| Compound | Case | Theory | Remark | Initial-state contribution to the Zn 1s binding energy shift from the average over Zn atoms in the defect-free film [eV] | Zn 1s binding energy shift without final-state effects, relative to the same atom in the absence of the defect [eV] |
|---|---|---|---|---|---|
| amorphous Ga-Zn-O with Ga:Zn = 1:5 | Zn atom (with a share of the trapped electrons; neighbours O at 1.92 and 2.15 Å; nearest metal Zn at 2.45 Å; 2.73 Å from the defect) at interstitial H (charge -1; as a hydroxyl; nearest metals Ga at 2.4 Å, Zn at 2.6 Å, Zn at 2.7 Å, Zn at 2.8 Å and Zn at 2.8 Å) | r2SCAN meta-GGA | not checked against measurements; a learned potential made the glass; metals trap two of the electrons, and in HSE06 such forms are almost never as stable as charge +1; includes a lasting rearrangement of the glass; without the cell's charged background, about 0.2 eV higher per unit of positive charge; with the core hole its sign may differ | 0.82 | 0.54 |